r2SCAN gives monoclinic sodium cadmium tin oxide Na<sub>2</sub>CdSnO<sub>4</sub> (P2/m, no. 10) an electron band mass of 0.32 m_0.
r2SCAN+rVV10 gives cubic ordered CdTe<sub>0.25</sub>Se<sub>0.75</sub> (P-43m, no. 215) an electron band mass of 0.10 m_0.
r2SCAN gives tetragonal zinc hafnium nitride ZnHfN<sub>2</sub> (I-42d, no. 122) an electron band mass of 0.63 m_0.
r2SCAN+rVV10 gives CaCl2-type CaBr<sub>2</sub> (Pnnm, no. 58) an electron band mass of 0.83 m_0.
r2SCAN gives TlF3 (Pnma) an electron band mass of 0.32 m_0.
r2SCAN+rVV10 predicts that triclinic C<sub>10</sub>H<sub>7</sub>F<sub>3</sub>O<sub>3</sub> (P-1, no. 2) has an electron band mass of 6.90 m_0.
r2SCAN+rVV10 predicts that monoclinic mercury zinc selenide HgZn<sub>2</sub>Se<sub>3</sub> (Cc, no. 9) has an electron band mass of 0.09 m_0.
r2SCAN+rVV10 predicts that double perovskite Cs<sub>2</sub>AgAuCl<sub>6</sub> (I4/mmm, no. 139) has an electron band mass of 0.40 m_0.
r2SCAN+rVV10 gives monoclinic rubidium yttrium tin sulfide Rb<sub>2</sub>Y<sub>2</sub>SnS<sub>6</sub> (C2/m, no. 12) an electron band mass of 0.74 m_0.
r2SCAN predicts that monoclinic cesium lithium hafnium sulfide Cs<sub>2</sub>Li<sub>2</sub>HfS<sub>4</sub> (C2/m, no. 12) has an electron band mass of 0.59 m_0.
r2SCAN gives orthorhombic barium bismuth indium oxide Ba<sub>4</sub>BiInO<sub>8</sub> (Cmmm, no. 65) an electron band mass of 0.61 m_0.
r2SCAN+rVV10 gives SbAsF8 (P21/m) an electron band mass of 0.81 m_0.
r2SCAN+rVV10 gives monoclinic silver zinc gallium selenide AgZnGaSe<sub>3</sub> (Cm, no. 8) an electron band mass of 0.11 m_0.
r2SCAN predicts that monoclinic ordered Ba<sub>0.5</sub>Sr<sub>0.5</sub>Hf<sub>0.5</sub>Zr<sub>0.5</sub>O<sub>3</sub> (P2<sub>1</sub>, no. 4) has an electron band mass of 0.62 m_0.
r2SCAN+rVV10 predicts that C15H13NO3 (P-1) has an electron band mass of 3.70 m_0.
r2SCAN+rVV10 predicts that monoclinic C<sub>22</sub>H<sub>14</sub> (P2<sub>1</sub>, no. 4) has an electron band mass of 4.30 m_0.
r2SCAN predicts that triclinic lanthanum gadolinium oxide La<sub>13</sub>Gd<sub>3</sub>O<sub>24</sub> (P1, no. 1) has an electron band mass of 0.74 m_0.
r2SCAN gives NpHfN2Te (P21/m) an electron band mass of 8.30 m_0.
r2SCAN gives trigonal K<sub>1.5</sub>Na<sub>0.5</sub>SeO<sub>4</sub> an electron band mass of 0.58 m_0.
r2SCAN+rVV10 predicts that monoclinic Li<sub>2</sub>Pd(OH)<sub>6</sub>·2H<sub>2</sub>O (P2<sub>1</sub>/c, no. 14) has an electron band mass of 3.20 m_0.
r2SCAN+U predicts that rhombohedral rubidium nickel vanadium oxide RbNiVO<sub>4</sub> (R-3, no. 148) has an electron band mass of 6.10 m_0.
r2SCAN+rVV10 gives monoclinic UGeI<sub>6</sub> (C2/m, no. 12) an electron band mass of 12.00 m_0.
r2SCAN+rVV10 gives monoclinic strontium gallium chloride SrGa<sub>2</sub>Cl<sub>8</sub> (P2/c, no. 13) an electron band mass of 0.60 m_0.
r2SCAN+rVV10 gives cubic Sr<sub>4</sub>P<sub>2</sub>Te (Fd-3m, no. 227) an electron band mass of 0.50 m_0.